Q: What does r²SCAN+U give for Co<sub>3</sub>Fe<sub>6</sub>Ga<sub>3</sub>O<sub>16</sub> (Pm)?
A: The E<sub>f</sub> is -1.72 eV atom⁻¹.

Q: What does GGA-PBE give for BaHgGeS<sub>4</sub> (Ama2)?
A: The volume per atom is 27.8 Å^3/atom.

Q: What does r²SCAN give for Y<sub>3</sub>Co<sub>4</sub>Si<sub>11</sub> (P4mm)?
A: The E<sub>f</sub> is -0.54 eV atom⁻¹.

Task: estimate the rev-vdW-DF2 result for Au<sub>2</sub>SnBr<sub>8</sub> (C2/m).
Answer: volume per atom 31.8 Å^3/atom

Task: estimate the GGA-PBE result for Dy<sub>3</sub>O<sub>4</sub>Br (Cmcm) (remark: 4f moments left out).
Answer: magnetization M 0.00 μ_B/atom

Q: What does r²SCAN give for Cu<sub>3</sub>ScAl<sub>4</sub>O<sub>12</sub> (Im-3)?
A: The magnetization M is 0.00 μ_B/atom.

Q: What does r²SCAN give for Mg<sub>7</sub>Ag<sub>13</sub> (P2/m)?
A: The calculated E<sub>gap</sub> is 0.00 eV.

Q: What does r²SCAN+D4 give for P<sub>3</sub>N<sub>3</sub>Br<sub>6</sub>Cl<sub>2</sub> (Cm)?
A: The magnetization M is 0.00 μ_B/atom.

Q: What does r²SCAN+U give for MnCr<sub>2</sub>O<sub>7</sub> (R-3)?
A: The maximum local magnetic moment is 4.04 Bohr magnetons, the magnetic polarization J is 0.00 T and the energy advantage of parallel spin alignment over the best alternative arrangement is -1 meV per magnetic atom.

Task: estimate the GGA-PBE result for Li4OsO6 (C2/m).
Answer: E<sub>f</sub> -1.58 eV atom⁻¹

Q: What does r²SCAN give for Sr3W2O8F2 (P-1)?
A: The ρ<sub>calc</sub> is 5.83 g cm⁻³, the decomposition energy (negative if stable) is 48 meV per atom and the cohesive energy (E<sub>coh</sub>) is 6.17 eV atom⁻¹.

Q: What does r²SCAN+rVV10 give for HgPtCl<sub>6</sub> (R-3)?
A: The ρ<sub>calc</sub> is 5.52 g cm⁻³, the decomposition energy (negative if stable) is 15 meV per atom and the cohesive energy (E<sub>coh</sub>) is 2.55 eV atom⁻¹.